DFT results

We ran r2SCAN+rVV10 on a Vac_Ge[0] center in tetragonal Zn2GeTe4 in I-42m (germanium-rich environment) and found that its formation energy is 1.2 eV.
We ran r2SCAN on the (001) surface of La2TmRu2 in I4/mmm and found that its work function is 2.8 eV.